At the M06-2X level, tetragonal RbBrF (I4/mmm, #139) shows a calculated smallest direct gap of 6.517 eV.
According to SevenNet-0 (machine-learned potential), Ti2V3Cu (R-3m) has a shear modulus (Hill average) of 41.88 GPa, a Young's modulus (Hill average) of 115.0 GPa, an elastic constant C11 of 217.1 GPa, an elastic constant C12 of 143.7 GPa, an elastic constant C13 of 101.9 GPa and an elastic constant C33 of 235.6 GPa.
According to DFT (r2SCAN), rhombohedral TiNi2Si3 (R3m, #160) (at the lattice parameters of VNi2Si3) has a density of states within about 0.2 eV of the Fermi level of 0.259 states/eV per atom.
According to hybrid DFT (HSE06), orthorhombic Fe3Co3Pd2 (Fmmm, #69) has a density of states within about 0.2 eV of the Fermi level of 0.390 states/eV per atom, a spin polarisation near the Fermi level of -43.15 % and a largest spin moment on one atom of 3.335 μB.